crystal, case, functional, remark, lower bound on log10(r_uptake on Cu(111) / r_uptake on SiO2) at 250 °C, lower bound on log10(r_uptake on Cu(111) / r_uptake on SiO2) at 400 °C, lower bound on log10(r_uptake on Cu(111) / r_uptake on SiO2) at 550 °C, upper estimate of log10 of the uptake rate on Cu(111) relative to SiO2 at 250 °C, upper estimate of log10 of the uptake rate on Cu(111) relative to SiO2 at 400 °C, upper estimate of log10 of the uptake rate on Cu(111) relative to SiO2 at 550 °C
bare Cu(111) surface relative to amorphous SiO2 with 4.1 OH nm⁻², "initial uptake of TaCl5 after the inhibitor aniline (100 Pa; a full layer wherever it stays), precursor gas at 10 Pa", transition-state theory on optB88-vdW//r2SCAN+rVV10 (no better than guessing on published processes), "r2SCAN+rVV10 missed its lab check on sticking probabilities; first steps on ideal surfaces, not a film's selectivity; one patch of a glass that a learned potential made; the limits are for a further step that takes 1 s or no time; the slab has a lower form; this approach missed its lab check on selectivity", -4.8, -7.4, -8.9, 0.0, 0.0, -0.1